DFT results

With HSE06, we obtain for gold(I) sulfate (Au$_{2}$SO$_{4}$) [Fddd] a theoretical electronic band gap of 2.3 eV.